Calculated properties

Q: What does optB88-vdW//r2SCAN+rVV10 give for the reaction [C2H5O]* + MoCl5 → Cl* + [C2H5O]MoCl4* at a full inhibitor layer of ethanol (bound by EtOH → C2H5O* + ½ H2; 6.7 per nm²), less one molecule per cell, on bare W(110) (1.48 nm² cell) (remark: not checked against measurements; the reference layer relaxed to a lower form; the separated products may be too high)?
A: The reaction energy from the separated reactants to the separated products is -0.12 eV.